* Si-I, complex of arsenic on a lattice site and the fluorine interstitial, charge 0: DFT (r2SCAN) (remark: such values missed their lab check; one k-point can split like atoms by about 0.3 eV; the frozen core may make Si's shifts 10 to 20% too large) Si 2p XPS binding energy shift from the pristine host (initial-state approximation, one atom 6.0 Å away from the defect center) -0.17 eV